a-SiO2 with an OH site density of 4.1 sites/nm², reaction O-H* + Ru(cymene)(chd) → O-Ru(cymene)(chd·H)* (Ru(cymene)(chd) = (1,3-cyclohexadiene)(p-cymene)ruthenium), surface cell area 1.45 nm², p = 10 Pa / transition-state theory on r2SCAN+rVV10 (remark: this method missed its lab check on sticking probabilities; a lower path may exist; one patch of a glass that a learned potential made; the product can fall back, so it assumes a further step that takes 1 s; the saddle may be that of another motion; the slab has a lower form) / log10(r_net / s⁻¹) per site at 150 °C, competing reactions neglected: -3.0 / log10(r_net / s⁻¹) per site at 250 °C, competing reactions neglected: -5.5 / log10(r_net / s⁻¹) per site at 350 °C, competing reactions neglected: -7.2 / log10(r_net / s⁻¹) per site at 450 °C, competing reactions neglected: -8.5